Task: estimate the transition-state theory on PBEsol with r²SCAN+rVV10's prefactor result for a single silicon atom on the (100) face of gold (remark: the same calculation in r2SCAN+rVV10 missed its lab check on barriers).
Answer: rate per path of hopping in the easiest direction (25 °C) 2.5e-07 s⁻¹, rate per path of hopping in the easiest direction (100 °C) 0.0019 s⁻¹, rate per path of hopping in the easiest direction (250 °C) 50 s⁻¹ and rate per path of hopping in the easiest direction (400 °C) 14000 s⁻¹

Q: What does HSE06 ΔSCF on r²SCAN+rVV10 geometries give for a surface Si atom (bonded to 3 N, and to S of the adsorbate; 1.7 Å below the adsorbate-free surface's top heavy atom) beside the adsorbed product of the step NH2* + H2S → SH* + NH3 on β-Si3N4(10-10) with 4.5 NH2 and 4.5 NH per nm² (coverage 0.76 per nm²) (remark: its lab check passed, but had no case like this; the product may have lower forms)?
A: The core-level Si 2p3/2 binding energy (from the vacuum level of the adsorbate-free surface, calibrated to one measured line) is 105.84 eV and the core-level Si 2p3/2 binding-energy shift (relative to the substrate's own line) is 0.24 eV.

Q: What does r²SCAN+rVV10 with HSE06 band edges give for nickel substituting for aluminum in ordered AlSb₀.₇₅As₀.₂₅ (space group P-43m) (ordered alloy) (remark: spin-orbit coupling matters here, and is left out; less sure for a partly filled d or f shell; this method missed its lab check)?
A: The transition level above valence band (0/-1) is 0.36 eV and the transition level below conduction band (0/-1) is 1.06 eV.

Task: estimate the r²SCAN+rVV10 result for the etch step NF3(g) → F (on 1 Zn) + F (on 2 Zn) + NF (on 1 O), with the surface's Zn-O formed, and Zn-O parted (NF3 breaking its N-F bond) on clean wurtzite ZnO(10-10) surface (1.34 nm² slab model) (remark: charges from the smooth valence density).
Answer: Bader charge of the reacting Zn atom at the transition state 1.29 e, Bader charge of the reacting O atom at the transition state -1.14 e, Bader charge of the reacting N atom at the transition state 0.85 e and Bader charge of the reacting F atom at the transition state -0.46 e

Task: estimate the r²SCAN+rVV10//rev-vdW-DF2 result for the reaction Al(N(CH3)2)(Me-amd)* → Al(Me-amd)* + N(CH3)2* on Al/Cu-terminated η2-CuAl(001) (axes b < c < a) (Me-amd: N,N'-dimethylacetamidinate) (remark: the same calculation in rev-vdW-DF2 missed its lab check; the barrier may be too low, as DFT didn't follow the whole path).
Answer: activation barrier from the adsorbed reactant 1.58 eV

Task: estimate the r²SCAN+rVV10 result for a short-circuited TiN(111)/Al₀.₆₇Sc₀.₃₃N(0001)/TiN(111) capacitor with a wurtzite film and Ti-terminated electrodes (8 cation planes thick, ordered alloy with zigzag chains of the rarer cation, rock-salt TiN strained to fit the film, abrupt single-domain model, polarized from bottom to top, with one added H atom in the layer of cation plane 7 from the bottom, one per 55 Å², neutral cell, planes counted from the interface that the polarization points away from) (remark: not checked against measurements; the electrode is strained by up to 5.6%).
Answer: density of states at the Fermi level in cation plane 7 0.0036 per eV per cation and density of states at the Fermi level in cation plane 8 0.014 per eV per cation

Task: estimate the PBEsol on HSE06 geometries result for Ir on Al's site in wurtzite AlN (space group P63mc) (charge 0, spin 1, about C3v symmetry, nucleus: N with 4 Al at 1.87 to 1.90 Å, 4.79 Å from the atom with the most spin, mean of 6 alike).
Answer: isotropic ¹⁴N hyperfine coupling a 1.46 MHz, axial ¹⁴N hyperfine coupling b (A∥ = a + 2b) 0.36 MHz, quadrupole coupling eQVzz/h of ¹⁴N -0.24 MHz and net spin on the atom (in its Voronoi cell) 0.012 electrons

Q: What does r²SCAN+rVV10//rev-vdW-DF2 give for HCOOH* → COOH* + H*, Ru(10-15), 2.4 Me-amd nm⁻² precoverage (1.69 nm² cell, Me-amd: N,N'-dimethylacetamidinate) (remark: the same calculation in rev-vdW-DF2 missed its lab check on clean surfaces' barriers; no saddle, as the path falls straight to the products; the top lies below the separated reactants or products)?
A: The energy of the proposed path's top above the adsorbed reactant is -0.02 eV and the energy of the proposed path's top above the separately adsorbed products is 1.18 eV.

Task: estimate the PBE0-D3(BJ)/SMD//B3LYP-D4 result for the aqueous cleavage of the Si-N bond of SiH(OH)2-NHSiH3 (a cluster model of silicon nitride) by H2F3⁻ (3 further explicit waters, etchant at 1 mol/L, associative path) (remark: this method missed its lab check; in ωB97M-V/SMD it lies below a neighboring minimum, so is no barrier from that side).
Answer: Gibbs energy of the second transition state relative to the separated reactants (Si-N breaks, 25 °C) -4.3 kJ/mol

Task: estimate the hybrid DFT (HSE06) result for the F-decorated V_N near the interface between SiO₂ and GaN(1-100) (d_int = 0.5 Å (in GaN, from interface #1)) (remark: one site in one model).
Answer: net spin moment (charge state +2) 0.00 μB, length of the F atom's shortest bond, to Si (charge state +2) 1.770 Å and intrinsic atomic orbital (IAO) charge of the F atom (charge state +2) -0.46 e

Task: estimate the DD-PBE0 on HSE06 geometries result for Si on Hf's site next to W on Hf's site in HfZrO4 (space group Pc) (polar orthorhombic phase, Hf and Zr in alternate (001) planes, charge -1, spin 3/2, about C1 symmetry, nucleus: W with 6 O at 2.06 to 2.18 Å, part of the defect and with the most spin).
Answer: net spin on the atom (in its Voronoi cell) 2.173 electrons

Q: What does LC-ωPBE-D3(BJ)/SMD//B3LYP-D4 give for attack by H₂O₂, with retention of its O–O bond, that ruptures the Hf–O bond of a Hf(OH)₃-OHf(OH)₃ cluster representing HfO₂ in aqueous medium (explicit solvation by 3 further H2O, 1 mol dm⁻³ etchant, mechanism in which the metal first coordinates the new ligand) (remark: this method missed its lab check; in ωB97M-V/SMD it lies below a neighboring minimum, so is no barrier from that side; includes the metal's uptake of water; the metal may hold too few waters; forms with a further bridge, which can be much lower, were left out)?
A: The Gibbs energy of the second transition state relative to the separated reactants (H transfer, 25 °C) is -104.6 kJ/mol and the Gibbs energy of the third transition state relative to the separated reactants (H transfer, 25 °C) is -119.8 kJ/mol.

Q: What does hybrid DFT (HSE06) give for silver substituting for indium in bixbyite In₂O₃ (on In bonded to 6 O at 2.19 Å on average, magnetization 1 μB per cell at charge +1 and 0 μB per cell at charge 0, not the lowest-energy form at charge +1)?
A: The mass-weighted displacement ΔQ between the charge states (+1/0) is 1.99 amu^½ Å and the largest displacement of an atom between the charge states (+1/0) is 0.20 Å.

Task: estimate the hybrid DFT (HSE06) result for the iron–boron complex (Fe_Ga–B_Ga) in GaN (charge 0, spin 5/2, about C1 symmetry, nucleus: Ga with 4 N at 1.94 to 1.95 Å, 3.17 Å from the atom with the most spin) (remark: the isotropic part lacks core polarization).
Answer: isotropic ⁶⁹Ga hyperfine coupling a 6.24 MHz and axial ⁶⁹Ga hyperfine coupling b (A∥ = a + 2b) 1.04 MHz

Task: estimate the RPBE//r²SCAN+rVV10 result for the reaction La(Me2amd)2* + Cl* → La vacancy + LaCl(Me2amd)2(g) (Me2amd = N,N'-dimethylacetamidinate) at a top La atom (originally bonded to 8 Cl) on (10-10) surface of LaCl₃ (A = 1.96 nm² per surface cell) (remark: not checked against measurements).
Answer: desorption energy of the etch product 0.87 eV

Q: What does rev-vdW-DF2 give for the reaction Rh(acac)(cod)* → Rh(CH3C(O)CHC(CH2)O)(cod)* + H* on Rh(211) precovered with 7.9 NH per nm² (1.78 nm² cell, acac: acetylacetonate, cod: 1,5-cyclooctadiene) (remark: this method missed its lab check on clean surfaces' barriers; any barrier to entering the layer is left out)?
A: The energy of the transition state relative to the gas-phase reactant is -0.18 eV.

Task: estimate the rev-vdW-DF2 result for the band of the antisymmetric C-H stretch of CH3 bonded to Mo and Si (2 modes per cell) at the reacting site after the step SiHMe3 → SiMe3* + H* on Mo(110) with no preadsorbed species (A_cell = 1.1 nm²) (remark: such values missed their lab check in r2SCAN+rVV10; the product may have lower forms).
Answer: harmonic wavenumber (intensity-weighted mean) 3013 cm-1

Q: What does HSE06 on r²SCAN geometries give for an O atom (bonded to 2 Ga and 2 Zn; to 1 Ga and 2 Zn without the defect; 3.29 Å from the defect) at an O vacancy holding one H (charge -1; as H on metal; the missing O was bonded to 3 Ga; nearest metals Ga at 1.2 Å, Ga at 1.8 Å, Ga at 2.8 Å, Ga at 2.9 Å and Zn at 3.5 Å) in amorphous GaZnO_x (Ga/Zn = 2/1) (remark: such values missed their lab check; a learned potential made the glass; metals trap two of the electrons; the sign means little, as η is near 1)?
A: The quadrupole coupling C_Q of ¹⁷O is 1.92 MHz.

Task: estimate the r²SCAN on HSE06 geometries result for the oxygen–zirconium complex (Oᵢ–Zr_Hf) in monoclinic HfO₂ (space group P2₁/c) (charge +1, spin 1/2, about C1 symmetry, nucleus: Hf with 7 O at 2.05 to 2.26 Å, 3.22 Å from the atom with the most spin) (remark: this charge is never the stable one; the isotropic part lacks core polarization).
Answer: isotropic ¹⁷⁷Hf hyperfine coupling a -6.14 MHz and axial ¹⁷⁷Hf hyperfine coupling b (A∥ = a + 2b) 0.43 MHz

Q: What does optB86b-vdW on r²SCAN geometries give for Sc migration by the vacancy mechanism in ZrC (space group Fm-3m) (on Zr's site, paired with a vacancy of Zr) (remark: the same calculation in r2SCAN missed its lab check; a lower path may be missing)?
A: The activation energy of diffusion at a fixed vacancy concentration is 4.57 eV.

Q: What does DD-PBE0 on HSE06 geometries give for the silicon–fluorine complex (Si_Zr–F_O) in baddeleyite (ZrO₂) (charge 0, spin 1/2, on the O site with 4 Zr at a mean 2.21 Å, about C1 symmetry, nucleus: O with 3 Zr at 2.07 to 2.15 Å, 2.85 Å from the atom with the most spin) (remark: this charge is never the stable one)?
A: The isotropic ¹⁷O hyperfine coupling a is -26.0 MHz, the axial ¹⁷O hyperfine coupling b (A∥ = a + 2b) is -2.64 MHz, the quadrupole coupling eQVzz/h of ¹⁷O is -0.96 MHz and the net spin on the atom (in its Voronoi cell) is 0.034 electrons.

Q: What does DFT-PBEsol give for fluorine substituting for carbon in 3C-SiC (net charge: +2, unpaired electrons: 1) (remark: from a small supercell, whose images affect the defect strongly; rough, as an atom is too loosely held to be harmonic)?
A: The on-site force constant of F (softest direction) is 1.7 eV/Å², the on-site force constant of F (intermediate direction) is 1.7 eV/Å² and the on-site force constant of F (stiffest direction) is 3.4 eV/Å².

Q: What does DFT (r2SCAN) give for an additional N atom in a-Ti₃₅Si₂₂N₄₃ (mean of the values at each cell's most stable position) (remark: a most stable site has a host atom moved to another place, and a lower one may have been missed; a learned potential made the glass)?
A: The distance from N to the nearest host atom is 1.72 Å and the coordination number of N is 4.3.

Task: estimate the DFT (r2SCAN) result for vacancy-assisted antimony migration in IrO₂ (space group P4₂/mnm) (on the Ir sublattice, in a pair with one Ir vacancy) (remark: a structure wasn't relaxed in its final electronic state).
Answer: Bader charge of Sb (in the lowest state) 3.01 e, magnetic moment of Sb (in the lowest state) 0 μB, relaxation volume (in the lowest state) -0.9 Å³ and shortest Sb-O distance (in the lowest state) 1.94 Å

Task: estimate the RPBE//rev-vdW-DF2 result for an adlayer of CH3O on Co/Si-terminated CoSi2(110) (1.21 nm² cell) (remark: not checked against measurements; the surface itself rearranges).
Answer: mean formation energy per adsorbate (10.7 per nm², against CH4(g), H2O(g) and H2(g)) 1.65 eV

Task: estimate the r²SCAN+rVV10 result for the etch step (*O)3Si(CH3) + Cl(g) → (*O)3Si(CH2•) + HCl(g) (Cl• taking H) on single-silanol-terminated (101) surface of α-cristobalite SiO₂ with a hydroxyl density of 4.9 nm⁻² (1.63 nm² slab model).
Answer: zero-point correction to the activation barrier (from the adsorbed state) -0.10 eV

Task: estimate the DFT (LDA) result for a bilayer of WSSe (Se-W-S from the bottom) on WSSe (S-W-Se from the bottom) sliding from AbA BcB to AbA CaC stacking (at 2 GPa vertical pressure, sites listed from the bottom up, capitals for anions) (remark: not checked against measurements).
Answer: 2D elastic constant C11 of one layer 145.8 N/m and 2D elastic constant C12 of one layer 27.4 N/m

Task: estimate the rev-vdW-DF2 result for the elementary step *Ti(CH₃)Cl₃ → *Ti(CH₂)Cl₃ + *H on Si-terminated C54-TiSi₂(111) in the presence of 8.8 preadsorbed CH₃ per nm² (lateral cell area: 1.36 nm²) (remark: this method missed its lab check on clean surfaces' barriers; the surface itself rearranges; an adsorbed state may be short-lived; it may split as it lands; the layer rearranges into a higher form than its reference, and a lower one may exist; may include a further rebuilding of the surface).
Answer: activation barrier from the adsorbed reactant 2.14 eV

Q: What does ωB97X-D3(BJ) give for the gas-phase ligand-exchange TS for MoI₄ + SiCl₄ → MoClI₃ + SiCl₃I (S = 1 pathway)?
A: The magnitude of the imaginary frequency is 42 cm-1, the total Hirshfeld charge on the first reactant's atoms is 0.14 e and the net spin population on the first reactant's atoms is 1.93.

Q: What does RPBE//r²SCAN+rVV10 give for the reaction H2O(g) → O(surface) + H2(g) on clean Ir(111) surface after uptake of 11.8 O atoms/nm² (A = 0.76 nm² per surface cell) (remark: r2SCAN+rVV10 missed its lab check; a rebuilt layer, which a real surface needn't reach)?
A: The mean reaction energy (from zero up to this coverage) is 1.41 eV.

Task: estimate the hybrid DFT (HSE06) result for a germanium vacancy in tetragonal GeO₂ (total spin moment of 2 μB in the -2 charge state and 1 μB in the -3 charge state) (remark: such values missed their lab check).
Answer: relaxation energy (charge -2, from the geometry of charge -3) 1.05 eV, Huang Rhys factor (charge -2, from the geometry of charge -3) 22, effective phonon energy (charge -2, along the -2/-3 configuration coordinate) 40 meV, relaxation energy (charge -3, from the geometry of charge -2) 1.42 eV, Huang Rhys factor (charge -3, from the geometry of charge -2) 27 and effective phonon energy (charge -3, along the -2/-3 configuration coordinate) 46 meV

Task: estimate the r²SCAN+rVV10//rev-vdW-DF2 result for the reaction Al(CH3)2Cl* + ZrF4* → Al(CH3)2ClF* + ZrF3* on Al-terminated D023-ZrAl3(110) (remark: this method puts whole depositions too far uphill).
Answer: reaction energy (each species adsorbed separately) 0.70 eV